r2SCAN+U run on Cu2GaO4 (Imma) finished: density = 6.11 g/cm³, energy above competing phases = 77 meV/atom
DFT (r2SCAN) run on Mn5Si3C (P63/mcm) finished: density = 6.04 g/cm³, energy above competing phases = 91 meV/atom, cohesive energy = 4.44 eV/atom, states at Fermi level = 0.47 per eV per atom
DFT (r2SCAN) run on Ba3CS (P-1) finished: density = 3.82 g/cm³, energy above competing phases = 27 meV/atom, cohesive energy = 4.33 eV/atom, states at Fermi level = 0.27 per eV per atom
r2SCAN+U run on Fe2InO4 (Cm) finished: density = 5.71 g/cm³, energy above competing phases = 13 meV/atom
DFT (r2SCAN) run on LaAu3Zn5 (Cmcm) finished: density = 10.28 g/cm³, energy above competing phases = 46 meV/atom, cohesive energy = 2.82 eV/atom, states at Fermi level = 0.36 per eV per atom
rev-vdW-DF2 run on BiHfCl7 (Pmc21) finished: density = 4.05 g/cm³, energy above competing phases = 85 meV/atom
r2SCAN+rVV10 run on MgZnNiPtS4 (P-1) finished: density = 5.35 g/cm³, energy above competing phases = 86 meV/atom, cohesive energy = 4.19 eV/atom
DFT (r2SCAN) run on In2Ga3N5 (P42/mmc) finished: density = 6.40 g/cm³, energy above competing phases = 272 meV/atom, cohesive energy = 3.89 eV/atom
DFT (r2SCAN) run on Lu3CuO5 (P-6m2) finished: density = 8.51 g/cm³, energy above competing phases = 96 meV/atom, cohesive energy = 6.66 eV/atom
DFT (r2SCAN) run on InSi6 (P-3m1) finished: density = 3.28 g/cm³, energy above competing phases = 153 meV/atom, cohesive energy = 4.19 eV/atom, states at Fermi level = 0.24 per eV per atom
DFT (r2SCAN) run on Ti13Mn5Cu6O4 (R-3m) finished: density = 6.14 g/cm³, energy above competing phases = 11 meV/atom, cohesive energy = 4.93 eV/atom, states at Fermi level = 0.73 per eV per atom
DFT (r2SCAN) run on Pt2Ge3 (P21/c), no spin finished: density = 11.49 g/cm³, cohesive energy = 5.01 eV/atom, states at Fermi level = 0.222 per eV per atom
DFT (r2SCAN) run on Ta4CuC (P-3m1) finished: density = 14.37 g/cm³, energy above competing phases = 220 meV/atom, cohesive energy = 7.36 eV/atom, states at Fermi level = 0.90 per eV per atom
DFT (r2SCAN) run on NaFeSe2 (Fddd) finished: density = 3.75 g/cm³, energy above competing phases = 33 meV/atom, cohesive energy = 3.46 eV/atom
r2SCAN+U run on Ag2Fe2ZrO5 (C2/m) finished: density = 6.07 g/cm³, energy above competing phases = 101 meV/atom, states at Fermi level = 0.06 per eV per atom
DFT (r2SCAN) run on Tl2MoO6 (Pbcn) finished: density = 8.20 g/cm³, cohesive energy = 4.34 eV/atom